DFT results

amorphous SiO2 surface with an OH density of 4.1 nm⁻², reaction butanal → C4H8O* (in which the surface's O-Si bond parts), A = 1.45 nm² per cell by r²SCAN+rVV10 (remark: one patch of a glass that a learned potential made; the slab has a lower form) → Bader charge of the reacting Si atom at the transition state 3.34 e, Bader charge of the reacting C atom at the transition state 0.89 e
β-Si3N4(0001) with 6.0 OH and 6.0 NH per nm², reaction BuSH → SBu* + H* (by S-H scission, opening one of the surface's Si-N bonds; BuSH = butanethiol), 1.50 nm² cell by r²SCAN+rVV10 (remark: the slab has a lower form) → Bader charge of the reacting Si atom at the transition state 3.13 e, Bader charge of the reacting N atom at the transition state -2.04 e, Bader charge of the reacting S atom at the transition state -0.64 e, Bader charge of the reacting H atom at the transition state 0.44 e
hydroxyl-terminated α-Al2O3(0001), 15.3 bridging OH per nm², reaction O-SiMe3* + H2O → O-H* + SiMe3(OH) (inhibitor's displacement; following O-H* + SiMe3(NMe2) → O-SiMe3* + HNMe2; the grafted Si is bonded to one O of the surface), A = 1.37 nm² per surface cell by r²SCAN+rVV10 (remark: other bonds change too; the saddle covers only part of the step) → Bader charge of the reacting Si atom at the transition state 3.01 e, Bader charge of the reacting H atom at the transition state 0.63 e
W (110), bare, reaction C5H13O2Si* + H2O → C5H14O2Si + OH* at a full inhibitor layer of trimethoxy(propyl)silane (bound by Si(nPr)(OMe)3 → SiC5H13O2* + CH2O* + ½ H2; 2.0 per nm²), A = 1.48 nm² per cell by r²SCAN+rVV10 (remark: the reference surface relaxed to a lower form) → Bader charge of the reacting Si atom at the transition state 1.91 e, Bader charge of the reacting H atom at the transition state 0.19 e